Computed values

The reaction O-H* + WCl6 → O-WCl5* + HCl (first ligand exchange) on α-cristobalite SiO2(101) with 4.9 single silanols per nm² (1.63 nm² cell) was studied in transition-state theory on rev-vdW-DF2//r2SCAN+rVV10 (remark: r2SCAN+rVV10 missed its lab check on barriers; a lower path may exist), where its log10(k/s⁻¹) from the adsorbed state at 300 °C equals 4.4 and its log10(k/s⁻¹) from the adsorbed state at 400 °C equals 5.5.